DFT results

r²SCAN+rVV10 with HSE06 band edges gives P4_2/mnm TaO2(100) on a P6_3/mmc BN(0001) substrate (remark: this method failed a lab check: a barrier's change between two metals on one substrate) an electron barrier of 3.38 eV and a hole barrier of 2.14 eV.
r²SCAN+rVV10 with HSE06 band edges gives P63/mmc Ti2AlC(0001) on P63mc BeO(10-10) (remark: this method failed a lab check: a barrier's change between two metals on one substrate) an electron barrier of 4.55 eV and a hole barrier of 5.05 eV.
HSE06 gives the interface of NiSi0.5Ge0.5(010) on Si0.5Ge0.5(001) (remark: an idealized interface; the same calculation in r2SCAN failed its lab check) an electron barrier of 0.73 eV and a hole barrier of 0.19 eV.
r²SCAN with HSE06 band edges predicts that YAg deposited on 6H-SiC(0001) (remark: this method failed its lab check) has an electron barrier of 0.99 eV and a hole barrier of 1.92 eV.
r²SCAN with HSE06 band edges gives Rh deposited on AlGaN2(0001) (remark: this method failed its lab check) an electron barrier of 2.54 eV and a hole barrier of 1.64 eV.
r²SCAN with HSE06 band edges gives Hf3Si2 deposited on GaAs(110) (remark: this method failed a lab check: a barrier's change between two contacts on one III–V crystal; this method failed a lab check: a barrier's change between two nitrides or other such compounds on Si or Ge) an electron barrier of 0.53 eV and a hole barrier of 0.69 eV.
r²SCAN with HSE06 band edges gives NiAs deposited on ZnO(000-1) (remark: this method failed its lab check) an electron barrier of 0.69 eV and a hole barrier of 1.81 eV.
r²SCAN+rVV10 with HSE06 band edges predicts that Pnma PtGe(001) on a Cmc2_1 SrBi2Ta2O9(100) substrate (remark: this method failed a lab check: a barrier's change between two metals on one substrate) has an electron barrier of 0.21 eV and a hole barrier of 3.53 eV.
r²SCAN with HSE06 band edges predicts that PdGe deposited on GaN(000-1) (remark: this method failed its lab check) has an electron barrier of 1.21 eV and a hole barrier of 1.95 eV.
r²SCAN with HSE06 band edges gives TiSb2 deposited on 6H-SiC(000-1) (remark: this method failed its lab check) an electron barrier of 1.17 eV and a hole barrier of 1.74 eV.
r²SCAN+rVV10 with HSE06 band edges predicts that P6_3mc MoN(11-20) on a Fddd Ag2SO4(001) substrate (remark: this method failed a lab check: a barrier's change between two metals on one substrate) has an electron barrier of 0.94 eV and a hole barrier of 2.22 eV.
r²SCAN+rVV10 with HSE06 band edges gives I4/mmm ZrAl3(001) on an I4/mcm KN3(112) substrate (remark: this method failed a lab check: a barrier's change between two metals on one substrate) an electron barrier of 1.99 eV and a hole barrier of 3.53 eV.
r2SCAN gives oxygen on an interstitial interface site of a NiSi0.5Ge0.5(10-1) film on Si0.5Ge0.5(111) (1.88×10¹⁴ atoms/cm²) (remark: another sort of site lies lower; an idealized interface; this method failed its lab check) an electron barrier of 0.34 eV and a hole barrier of 0.26 eV.
r²SCAN+rVV10 with HSE06 band edges predicts that I4/mcm Fe2B(211) on a Pmc2_1 AlInN2(010) [wurtzite (10-10)] substrate (remark: this method failed a lab check: a barrier's change between two metals on one substrate) has an electron barrier of 0.57 eV and a hole barrier of 1.95 eV.
r²SCAN+rVV10 with HSE06 band edges gives Fm-3m LaTe(100) on I4/mmm SrO2(001) (remark: this method failed a lab check: a barrier's change between two metals on one substrate) an electron barrier of 1.83 eV and a hole barrier of 2.87 eV.
r²SCAN+rVV10 with HSE06 band edges predicts that Fm-3m LaBi(100) on a Pnma Mg2SiO4(100) substrate (remark: this method failed a lab check: a barrier's change between two metals on one substrate) has an electron barrier of 2.51 eV and a hole barrier of 4.27 eV.
r²SCAN+rVV10 with HSE06 band edges gives Ag(111) on Ca-ended CaSnO3(010) (orthorhombic perovskite structure) an electron barrier of 1.06 eV.
r²SCAN with hybrid band edges gives the a-Zr0.6La0.4O1.8/Ga2AsSb interface (remark: a learned potential made the glass; this method failed its lab check) an electron barrier of 2.282 eV and a hole barrier of 2.845 eV.
r²SCAN with hybrid band edges predicts that the a-Sc0.6Zr0.4O1.7/SiGe interface (remark: a learned potential made the glass; this method failed its lab check) has an electron barrier of 1.908 eV and a hole barrier of 2.847 eV.
r²SCAN with HSE06 band edges gives ZrGe2 deposited on ZnS(110) (remark: this method failed a lab check: a barrier's change between two contacts on one III–V crystal; this method failed a lab check: a barrier's change between two nitrides or other such compounds on Si or Ge) an electron barrier of 1.18 eV and a hole barrier of 2.18 eV.
r²SCAN with HSE06 band edges gives Pt2Sn3 on Si(111) (remark: this method failed its lab check) an electron barrier of 0.54 eV and a hole barrier of 0.58 eV.
r²SCAN with HSE06 band edges predicts that YIr deposited on c-BN(001) (remark: this method failed its lab check) has an electron barrier of 3.58 eV and a hole barrier of 2.20 eV.
r²SCAN with HSE06 band edges gives TiSi on Si(111), with segregated La (remark: this method failed its lab check) an electron barrier of 0.41 eV and a hole barrier of 0.71 eV.
r²SCAN+rVV10 with HSE06 band edges predicts that Cu3Au(111) on PbWO4(101) (scheelite structure) has an electron barrier of 2.06 eV.
r²SCAN with HSE06 band edges gives ScNi2 deposited on AlGaN2(000-1) (remark: this method failed its lab check) an electron barrier of 1.40 eV and a hole barrier of 2.78 eV.
r²SCAN+rVV10 with HSE06 band edges gives a Nb2CS2 contact to monolayer WS2 (remark: this method failed a lab check: a barrier's change between two contacts, against spectra) an electron barrier of 1.739 eV and a hole barrier of 0.327 eV.
r²SCAN with HSE06 band edges gives ZrSi deposited on SiGe(110) an electron barrier of 0.53 eV and a hole barrier of 0.50 eV.
r²SCAN+rVV10 with HSE06 band edges predicts that Fm-3m PtSn2(110) on an I-42d AgAlTe2(101) substrate (remark: this method failed a lab check: a barrier's change between two metals on one substrate) has an electron barrier of 1.13 eV and a hole barrier of 0.83 eV.
r²SCAN with HSE06 band edges gives Yb on In2AsP(110) (remark: this method failed a lab check: a barrier's change between two contacts on one III–V crystal; this method failed a lab check: a barrier's change between two nitrides or other such compounds on Si or Ge) an electron barrier of -0.36 eV and a hole barrier of 1.11 eV.
r²SCAN+rVV10 with HSE06 band edges predicts that a Ta2Se contact to monolayer TiS3 (remark: this method failed a lab check: a barrier's change between two contacts, against spectra) has an electron barrier of 0.235 eV and a hole barrier of 0.88 eV.
r²SCAN+rVV10 with HSE06 band edges predicts that Pm-3m LaMg(110) on a R-3c LaAlO3(10-14) substrate (remark: this method failed a lab check: a barrier's change between two metals on one substrate) has an electron barrier of 0.80 eV and a hole barrier of 4.44 eV.
r²SCAN with HSE06 band edges predicts that GdB6 deposited on diamond(001) (remark: this method failed its lab check; 4f levels left out) has an electron barrier of 4.54 eV and a hole barrier of 0.76 eV.